Simulation summary

Calculations on gaseous BMeI2 (name: diiodo(methyl)borane) with ωB97M-V//ωB97X-D3(BJ) yield a B 2p character of the excess-electron orbital in the relaxed anion of 47 %, an I 5p character of the excess-electron orbital in the relaxed anion of 22 %, a B 2s character of the excess-electron orbital in the relaxed anion of 13 %, a H 1s character of the excess-electron orbital in the relaxed anion of 5 %, a fraction of the relaxed anion's excess-electron orbital outside the occupied free-atom shells of 12 % and a root-mean-square radius of the excess electron's orbital at the optimized anion geometry of 2.1 Å. Calculations on gaseous HfCl2(OMe)2 (name: dichlorodimethoxohafnium) with ωB97M-V//ωB97X-D3(BJ) yield a ΔE for cation relaxation from the neutral equilibrium structure of -0.59 eV. With r²SCAN, we obtain for Ta on Hf's site next to interstitial O in HfZrO4 [Pc] (polar orthorhombic phase, Hf and Zr in alternate (001) planes, charge +1, at a 3-fold site of O, C1 symmetry) an O-O bond distance at the defect site of 1.444 Å and a net μ_spin of 0 μ_B. Calculations on the reaction HCOOH* → COOH* + H* on Rh(111) precovered with 6.0 CO per nm² (1.01 nm² cell) with rev-vdW-DF2 yield a TS C···H distance (bond cleavage) of 1.26 Å, a magnitude of the imaginary frequency at the transition state in the rigid-slab approximation of 146 cm⁻¹, a net charge on the adsorbate at the saddle point (Bader partitioning) of -0.07 e and a zero-point energy correction to the forward activation energy of -0.12 eV. Calculations on wurtzite Al0.67Sc0.33N with La on 8.33% of the cation sites ((0001) film at +1% biaxial strain, one quasi-random Al28Sc16La4N48 cell, uniform polarization reversal through the layered hexagonal structure) with r²SCAN (remark: the same calculation in r2SCAN+rVV10 missed its lab check; real films switch at far lower fields) yield an E_c,int from the path's maximum slope, forward direction of 23.1 MV/cm and an intrinsic switching field from the maximum slope of the energy path, backward of 23.7 MV/cm. Calculations on the ligand transfer F* + HI → I* + HF, which hands I to a top Zr atom (originally bonded to 5 F and 3 O) on fluorinated (-111) facet of m-ZrO₂ carrying 18.0 F per square nanometre (1.33 nm² surface cell) with transition-state theory on RPBE//r2SCAN+rVV10 (remark: r2SCAN+rVV10 missed its lab check on barriers; a lower path may exist; the starting site has a lower form; the surface is metastable, as it has a lower form) yield a log10 of the reaction rate per free site (s⁻¹) from the gas at 1 Torr and 150 °C of -18.1, a log10 of the reaction rate per free site (s⁻¹) from the gas at 1 Torr and 250 °C of -14.2 and a log10 of the reaction rate per free site (s⁻¹) from the gas at 1 Torr and 350 °C of -11.5. With rev-vdW-DF2, we obtain for an adlayer of C2H5 on Cu(111) (0.9 nm² cell) a mean formation energy per adsorbate at 7.8 per nm², against CH₄(g) and H₂(g) of 1.86 eV, a mean formation energy per adsorbate at 8.9 per nm², against CH₄(g) and H₂(g) of 2.14 eV and a mean formation energy per adsorbate at 10.0 per nm², against CH₄(g) and H₂(g) of 2.33 eV. With PBE0-D3(BJ)/SMD//B3LYP-D4, we obtain for the Si(OH)₃-NHSiF₃ + H2O reaction in aqueous solution (Si–N cleavage, silicon nitride cluster model) (associative mechanism, in pure water, 3 extra water molecules treated explicitly) (remark: this method missed its lab check) a G(reactant complex) − G(separated reactants) at 25 °C of 5.2 kJ mol⁻¹, a ΔG(separated reactants → intermediate adduct) at 25 °C of 76.2 kJ mol⁻¹, a ΔG(TS2, Si–N cleavage + H transfer) vs. separated reactants at 25 °C of 80.2 kJ mol⁻¹ and a relative Gibbs energy of the post-reaction complex (25 °C, separated reactants as zero) of -17.9 kJ mol⁻¹. With r2SCAN-D4//ωB97X-D3(BJ), we obtain for gaseous Pd(hfac) (name: (hexafluoroacetylacetonato)palladium) (remark: not checked against measurements) an ionisation energy (vertical) of 8.75 eV, an adiabatic ionization energy of 8.40 eV, a vertical EA of 1.51 eV, an EA_ad of 1.70 eV and a VDE (anion) of 2.60 eV. Calculations on an O atom (bonded to 1 In, 1 Ga and 1 Zn at 1.84 to 2.08 Å) in In-Ga-Zn oxide (amorphous, 2:2:1 metal atomic ratio) (quenched structure 1, no defects) with LAK on r2SCAN geometries (remark: such values missed their lab check; a learned potential made the glass) yield a ¹⁷O QCC (C_Q) of 4.45 MHz. With ωB97M-V/SMD//B3LYP-D4 with 12 explicit outer waters and a learned potential's vibrations, we obtain for the aqueous conversion of [Ba(C2O4)(H2O)8] (capped square antiprismatic, singlet, ligand bound by 1 carboxyl O) to [Ba(C2O4)(H2O)5] (capped trigonal prismatic, singlet, ligand bound by 2 carboxyl O) (balanced by liquid water; ligand, in any protonation state: oxalate) (remark: not checked against measurements; unsure by about 10 kJ/mol) a standard free energy change ΔG° at 25 °C of 34.0 kJ mol⁻¹. Calculations on N migration by the interstitial mechanism in RuAl [Pm-3m] (at the highest saddle for diffusion in three dimensions, N next to 2 Ru and 2 Al) with r²SCAN yield a q_Bader(N) of -1.53 e and a V_Bader(N) of 10.0 Å³.